According to DFT (r2SCAN), BeB2O4 in Cc has a ΔE_f of -2.68 eV/atom.